Calculated properties

Ba3Mg4Sr (P4/mmm), neutral Mg monovacancy (14-fold site), 32-atom host supercell, chemical potentials taken from the elemental phases; DFT-PBEsol; defect formation energy: 0.66 eV
Mg2TiIn3S8 (R-3m), neutral S vacancy (next to 3 In and 1 Mg), 28-atom cell; DFT (r2SCAN); net spin moment of the cell: 2 μB; largest spin moment on one atom: 0.834 μB
Al2Co5Pt (Amm2); DFT (r2SCAN); net moment: 0.96 μB per atom
AlMn2Si, (100) film, ≈8-Å-thick layer, indices in the ordered crystal's lattice basis; DFT (LDA); density of states within about 0.2 eV of the Fermi level: 0.826 states/eV per atom; spin polarisation near the Fermi level: -15.94 %; largest spin moment on one atom: 2.399 μB
CrNi5 (P-62m), (10-10) surface, 7.4 Å film; PBEsol+DMFT; largest lasting moment of a d shell in the paramagnet: 2.672 μB; largest instantaneous moment of a d shell: 3.196 μB
InB5P3As3 (Cm); DFT (r2SCAN); density of states within about 0.4 eV of the Fermi level: 0.109 states/eV per atom
RhCo2Ni2Al5 (P4/mmm), (101) surface, 5.6 Å film; DFT-PBEsol; density of states within about 0.2 eV of the Fermi level: 0.665 states/eV per atom; spin polarisation near the Fermi level: -21.27 %; largest spin moment on one atom: 1.241 μB
Ge2Ni2Sr(101) surface (I4/mmm), 7.6 Å slab; HISS (remark: doubtful: it includes the strain energy of another functional's geometry); surface energy: 0.96 J/m²
BRu(10-10) surface (P63/mmc), 9.8 Å slab; hybrid DFT (HSE06) (remark: doubtful: it includes the strain energy of another functional's geometry); surface energy: 2.36 J/m²
Nb3Mo4 (R-3), W substituting for Nb, 1 in 12; rMS-RPBEl (remark: doubtful: it includes the strain energy of another functional's geometry); substitution energy: 0.09 eV
Li2O (Fm-3m), (110) surface, 11.3 Å film; hybrid DFT (HSE06); mean distance to the nearest neighbour: 1.941 Å; distance between the film's outermost nuclei: 9.608 Å; shortest distance between two atoms: 1.902 Å
Al4As2CdP2S (Pm); DFT-PBEsol; onset of strong absorption (10 per μm): 2.898 eV; reflectance at 589 nm: 30.24 %; refractive index at 589 nm: 3.443; extinction coefficient at 589 nm: 0.050; refractive index at 193 nm: 1.409; extinction coefficient at 193 nm: 2.500
CaO8Ti4 (R-3m), neutral O monovacancy (site 2 of 2), 26-atom host supercell, chemical potentials taken from the elemental phases; SevenNet-l3i5 (machine-learned potential); defect formation energy: 5.64 eV
Sn3Te3Y10 (P-62m); DFT-PBEsol; density of states within about 0.4 eV of the Fermi level: 0.758 states/eV per atom
Au3Hf2Rh (P4mm); TM; density of states within about 0.2 eV of the Fermi level: 0.466 states/eV per atom
AgMgPdPt (Pmmm); r2SCAN-L; density of states within about 0.4 eV of the Fermi level: 0.379 states/eV per atom